Calculations on InRh₂Fe (Fm3̄m) with r2SCAN meta-GGA (remark: without LO-TO splitting) yield a highest optical phonon frequency at Γ of 209 cm⁻¹.

Calculations on CuMoFr₂I₆ (Fm3̄m) with HSE06 hybrid DFT (remark: not the ground state; without LO-TO splitting) yield a highest optical phonon frequency at Γ of 170 cm⁻¹.

With r2SCAN meta-GGA, we obtain for antiperovskite InCo₃N (remark: doubtful; without LO-TO splitting) a highest optical phonon frequency at Γ of 545 cm⁻¹.

Calculations on HgZn3SeTe3 (P3m1) with Stillinger-Weber (force field) (remark: without LO-TO splitting) yield a highest optical phonon frequency at Γ of 302 cm⁻¹.